Ca3Pd2Sn3 in C2/m, (010) surface, 6.9 Å film by r2SCAN => surface energy 1.13 J/m2
Ni3Al in Pmmn, (100) surface, 8.1 Å film by EAM (force field) => surface energy 1.96 J/m2
Zr2N2Te (11-20) in #194, 5.5 Å film by PET-OMAD-S (machine-learned potential) => surface energy 1.21 J/m2
francium scandium indium chloride Fr2ScInCl6 in #225, (110) slab, 15.4 Å film by PBEsol => surface energy 0.12 J/m2
BaAgSbSe3 (010) in #11, 10.6 Å film by HISS+SOC (remark: doubtful: it includes the strain energy of another functional's geometry) => surface energy 0.43 J/m2
ScGeSe (100) in #129, 9.2 Å film by HSE06 (remark: doubtful: it includes the strain energy of another functional's geometry) => surface energy 1.12 J/m2
YZn2Ga2 in I4/mmm, (100) surface, 6.1 Å film by SevenNet-0 (machine-learned potential) (remark: doubtful: the cells may differ in a second way, such as a distortion that only some of them made, so their differences needn't come from the stated change) => surface energy 0.85 J/m2
rubidium barium bromide RbBaBr3 in #59, (100) slab, 12.2 Å film by r2SCAN => surface energy 0.24 J/m2
titanium rhodium nitride Ti2RhN in #166, (11-20) slab, 7.3 Å film by r2SCAN => surface energy 2.35 J/m2
ordered In0.8Ga0.2Te0.6Se0.4 (11-20) in #166, 8.4 Å film by HISS (remark: doubtful: it includes the strain energy of another functional's geometry) => surface energy 0.16 J/m2
tungsten indium oxide WInO4 in #14, (001) slab, 10.6 Å film by PET-OMAD-S (machine-learned potential) => surface energy 0.63 J/m2
MoSi2-type Ti2Pd (101), 5.9 Å film by mBEEF (remark: doubtful: it includes the strain energy of another functional's geometry) => surface energy 2.09 J/m2
AgIn8 in I4/mmm, (100) surface, 4.9 Å film by PBEsol => surface energy 0.57 J/m2
TaWMo2P4 in P3m1, (11-20) surface, 4.8 Å film by HSE06 (remark: doubtful: it includes the strain energy of another functional's geometry) => surface energy 2.38 J/m2
vanadium iridium telluride V2IrTe6 in #12, (110) slab, 7.7 Å film by PBEsol => surface energy 0.89 J/m2
intermetallic VAu8 (001) in #139, 6.0 Å film by PBEsol (remark: not the ground state) => surface energy 1.34 J/m2
cesium aluminum telluride CsAlTe2 in #15, (001) slab, 11.9 Å film by PBEsol => surface energy 0.35 J/m2
MgLa3Pt2AuIn2 in Amm2, (110) surface, 8.0 Å film by PET-OMAD-S (machine-learned potential) => surface energy 1.07 J/m2
intermetallic Sc2CuGa2 (100) in #127, 12.9 Å film by r2SCAN => surface energy 1.63 J/m2
intermetallic SrMgAg (100) in #129, 9.1 Å film by HSE06 (remark: doubtful: it includes the strain energy of another functional's geometry) => surface energy 0.57 J/m2
manganese aluminum silicide MnAl6Si2 in #189, (10-10) slab, 17.7 Å film by HSE12s (remark: doubtful: it includes the strain energy of another functional's geometry) => surface energy 0.95 J/m2
MgZrIrIn in F-43m, (110) surface, 6.9 Å film by SCAN+rVV10 (remark: doubtful: it includes the strain energy of another functional's geometry) => surface energy 1.74 J/m2
LaBiO2Se in P21/m, (110) surface, 10.3 Å film by LAK (remark: doubtful: it includes the strain energy of another functional's geometry) => surface energy 0.59 J/m2
cubic cesium potassium antimonide (110), 6.0 Å film by r2SCAN => surface energy 0.23 J/m2